{"compound": "anatase TiO₂ supercell of 8 formula units with 1 Bi substituting for Ti and 1 F for O", "system": "lowest-energy configuration found, relaxed to zero stress, space group Cm", "method": "r2SCAN+rVV10", "remark": "not checked against measurements; functionals give different space groups", "effective coordination number of Bi": 5.6, "largest displacement of Bi from its ideal site [Å]": 0.07, "largest displacement of O from its ideal site [Å]": 0.55, "largest displacement of F from its ideal site [Å]": 0.79}
{"compound": "antipolar orthorhombic (Pbca) Hf0.5Zr0.5O2 with Bi on 18.8% of the cation sites and compensating vacancies on 4.69% of the O sites", "system": "stress-free, one quasi-random Hf13Zr13Bi6O61 cell", "method": "r2SCAN+rVV10", "effective coordination number of Bi": 5.4, "mean bond length of Bi [Å]": 2.282, "effective coordination number of Hf": 6.5, "mean bond length of Hf [Å]": 2.128, "effective coordination number of Zr": 6.5, "mean bond length of Zr [Å]": 2.145}